RPBE//r2SCAN+rVV10 predicts that the reaction SiH4(g) → SiH3* + H* (dissociative adsorption) at two neighbouring atoms of a step's edge (bare Si and bare Si) on otherwise H-covered 4H-SiC(000-1) with bilayer steps (2.62 nm² cell) (remark: not checked against measurements; a structure isn't fully relaxed; its electronic state is in doubt) has an adsorption energy before reaction (negative if bound) of 0.08 eV and a reaction energy (from the separated reactants to the product) of -2.30 eV.
r²SCAN gives rutile SnO2 in P42/mnm a distance from O to Sn (the 3 nearest Sn) of 2.07 Å, a stretching force constant between O and Sn (the 3 nearest Sn) of 7.8 eV/Å², a distance from O to O (the nearest O) of 2.62 Å and a stretching force constant between O and O (the nearest O) of 4.7 eV/Å².
r2SCAN+rVV10//rev-vdW-DF2 predicts that CH3NH* → CH3* + NH* on Ru(0001) (remark: not checked against measurements) has a reaction energy (each species adsorbed separately) of -1.07 eV.
harmonic transition-state theory on rev-vdW-DF2 gives the reaction SiCl3N(CH3)2* → SiCl2N(CH3)2* + Cl* on Si-terminated IrSi(011) (axes b < a < c) (remark: this method missed its lab check on barriers) a log10 of the forward rate constant in s⁻¹ (200 °C) of 8.8, a log10 of the forward rate constant in s⁻¹ (300 °C) of 9.4, a log10 of the forward rate constant in s⁻¹ (400 °C) of 9.9, a log10 of the backward rate constant in s⁻¹ (300 °C, per site at unit coverages) of -7.1 and a log10 of the reaction probability per collision from the gas (300 °C) of -0.6.
ωB97X-D3(BJ) gives the reactant complex of the gas-phase abstraction Ir(EtCp)(cod) + H → Ir(cyclo[C(CH2CH2)CHCHCHCH])(cod) + H2 (doublet; cod: 1,5-cyclooctadiene) an entropy at 298 K and 1 bar relative to the separated reactants of -64.9 J/(mol K), a total Hirshfeld charge on the first reactant's atoms of -0.02 e and a net spin population on the first reactant's atoms of 0.03.
r2SCAN+rVV10 gives AlN with dual cation substitution by Mg (25%) and Ta (12.5%) in the layered-hexagonal (h-BN-type) phase, layers held planar (+3% biaxial strain relative to the wurtzite phase's (0001) plane, one Al30Mg12Ta6N48 SQS cell) an effective coordination number of N of 4.2 and a mean bond length of N of 1.953 Å.
rev-vdW-DF2 gives the reaction Ta((CH3)3CN)(N(CH3)2)3* → Ta((CH3)3CN)(CH3NCH2)(N(CH3)2)2* + H* on N-terminated ε-TaN(10-11) (remark: this method missed its lab check) an activation barrier from the adsorbed reactant of 0.29 eV and an energy of the transition state relative to the gas-phase reactant of -3.74 eV.
PBEsol gives layered hexagonal (held flat) AlN with Zn on 33.3% of the cation sites and Ta on 16.7% of the cation sites (stress-free, one quasi-random Al24Zn16Ta8N48 cell) (remark: not checked against measurements) an energy relative to the wurtzite phase of 102.9 meV per formula unit.